| Compound | Case | Functional | Remark | Number of broken back bonds in the cell |
|---|---|---|---|---|
| initially bare Nb(110), after adsorbing 9.8 Br per nm² | 0.92 nm² cell | r2SCAN+rVV10 | - | 0 |
| rearranged form of bare monoclinic ZrO2(001), after replacing 11.2 O per nm² by S | 1.07 nm² cell | r2SCAN+rVV10 | a rebuilt layer, which a real surface needn't reach | 6 |